First-principles data

| compound | space group | case | method | E_form [eV] |
|---|---|---|---|---|
| S3SeTe2Zn6 | Pmm2, no. 25 | neutral vacant S site (site 1 of 3), 24-atom supercell, elemental reference states | MACE-MPA-0+D3(BJ) (machine-learned potential) | 3.4 |